DFT results

Calculations on the initial uptake of bis(cyclopentadienyl)ruthenium with no inhibitor on bare Ru(0001) versus α-cristobalite SiO2(101) with 4.9 single silanols per nm² (precursor supplied at 10 Pa) with transition-state theory on rev-vdW-DF2//r2SCAN+rVV10 (no better than guessing on published processes) (remark: this method missed its lab check on sticking probabilities; first steps on ideal surfaces, not a film's selectivity; the limits are for a further step that takes 1 s or no time; this approach missed its lab check on selectivity; uptake on Ru(0001) may be too high) yield a lower limit of log10 of the uptake rate on Ru(0001) over that on hydroxylated cristobalite (150 °C) of 17.0 and a upper limit of log10 of the uptake rate on Ru(0001) over that on hydroxylated cristobalite (150 °C) of 23.5.